amorphous In-Ga oxide (In:Ga = 1:5), Ga atom (bonded to 5 O; 3.96 Å from the defect) at an O vacancy holding one H (charge -1; as H on metal; the missing O was bonded to 1 In and 2 Ga; nearest metals In at 1.9 Å, Ga at 2.0 Å, Ga at 2.8 Å, Ga at 3.5 Å and Ga at 3.6 Å)
functional: LAK on r2SCAN geometries
remark: such values missed their lab check; a learned potential made the glass; it may ionize in a larger cell; metals trap two of the electrons, and in HSE06 such forms are almost never as stable as charge +1
quadrupole coupling C_Q of ⁷¹Ga: 13.0 MHz

a-Ga2O3, Ga atom (bonded to 4 O; 3.41 Å from the defect) at an O vacancy (charge 0; the missing O was bonded to 3 Ga; nearest metals Ga at 1.4 Å, Ga at 1.5 Å, Ga at 2.8 Å, Ga at 3.2 Å and Ga at 3.3 Å)
functional: HSE06 on r2SCAN geometries
remark: such values missed their lab check; a learned potential made the glass
quadrupole coupling C_Q of ⁷¹Ga: 10.9 MHz

Ga-Zn-O in the amorphous phase (Ga:Zn at. ratio 2:1), Ga atom (bonded to 4 O; 3.63 Å from the defect) at interstitial H (charge -1; as H on metal; nearest metals Ga at 1.6 Å, Zn at 1.9 Å, Ga at 3.0 Å, Ga at 3.3 Å and Ga at 3.6 Å)
functional: HSE06 on r2SCAN geometries
remark: such values missed their lab check; a learned potential made the glass; usually not the lowest form at this charge; includes a lasting rearrangement of the glass
quadrupole coupling C_Q of ⁷¹Ga: 11.9 MHz

Ga-Zn-O in the amorphous phase (Ga:Zn at. ratio 1:1), Ga atom (bonded to 4 O; 3.46 Å from the defect) at an O vacancy (charge 0; the missing O was bonded to 2 Ga and 1 Zn; nearest metals Ga at 1.6 Å, Zn at 1.7 Å, Ga at 2.8 Å, Zn at 3.0 Å and Ga at 3.2 Å)
functional: LAK on r2SCAN geometries
remark: such values missed their lab check; a learned potential made the glass
quadrupole coupling C_Q of ⁷¹Ga: 16.9 MHz

amorphous phase of In-Ga-Zn-O with 1:4:1 cation stoichiometry, Ga atom (bonded to 5 O; 3.32 Å from the defect) at an O vacancy holding one H (charge -1; as H on metal; the missing O was bonded to 1 In and 2 Ga; nearest metals In at 1.7 Å, Ga at 1.9 Å, Ga at 1.9 Å, Ga at 3.2 Å and Ga at 3.6 Å)
functional: LAK on r2SCAN geometries
remark: such values missed their lab check; a learned potential made the glass; metals trap two of the electrons, and in HSE06 such forms are almost never as stable as charge +1; the sign means little, as η is near 1
quadrupole coupling C_Q of ⁷¹Ga: -14.3 MHz

Ga-Zn-O in the amorphous phase (Ga:Zn at. ratio 5:1), Ga atom (bonded to 4 O; 2.32 Å from the defect) at an O vacancy with two H 2.7 and 4.2 Å away (charge +2; as one H on metal and a hydroxyl; the missing O was bonded to 3 Ga; the metals nearest to the vacant site are Ga at 2.0 Å, Ga at 2.1 Å, Ga at 2.4 Å, Ga at 2.8 Å and Ga at 3.4 Å)
functional: LAK on r2SCAN geometries
remark: such values missed their lab check; a learned potential made the glass
quadrupole coupling C_Q of ⁷¹Ga: -14.7 MHz

amorphous In-Ga oxide (In:Ga = 1:2), Ga atom (bonded to 5 O; 2.72 Å from the defect) at interstitial H (charge +1; as a hydroxyl; nearest metals In at 2.5 Å, In at 2.5 Å, In at 2.7 Å, Ga at 2.7 Å and Ga at 2.7 Å)
functional: LAK on r2SCAN geometries
remark: such values missed their lab check; a learned potential made the glass
quadrupole coupling C_Q of ⁷¹Ga: -16.0 MHz

amorphous phase of In-Ga-Zn-O with 2:3:1 cation stoichiometry, Ga atom (bonded to 5 O; 3.93 Å from the defect) (the lower in coupling of 2 such) at an O vacancy holding one H (charge +1; as H on metal; the missing O was bonded to 2 Ga and 1 Zn; nearest metals Ga at 1.7 Å, Ga at 1.7 Å, Zn at 2.6 Å, Ga at 3.5 Å and Zn at 3.5 Å)
functional: LAK on r2SCAN geometries
remark: such values missed their lab check; a learned potential made the glass; includes a lasting rearrangement of the glass
quadrupole coupling C_Q of ⁷¹Ga: -22.8 MHz